First-principles data

## argutite (GeO2), substitutional Se impurity at the O site (Se(O))
r2SCAN with HSE06 band edges results
remark: the host's gap may be too narrow
transition level above valence band (+1/0): 1.87 eV
transition level below conduction band (+1/0): 1.88 eV

## monoclinic HfO2 (P21/c), F on O's site next to Mg on Hf's site, charge 0, spin 1/2, on the O site with 3 Hf at a mean 2.08 Å, about C1 symmetry, nucleus: Mg with 1 F at 2.07 Å and 6 O at 2.13 to 2.40 Å, part of the defect, 2.17 Å from the atom with the most spin
r2SCAN on HSE06 geometries results
remark: this charge is never the stable one
quadrupole coupling eQVzz/h of ²⁵Mg: -4.66 MHz
net spin on the atom (in its Voronoi cell): -0.003 electrons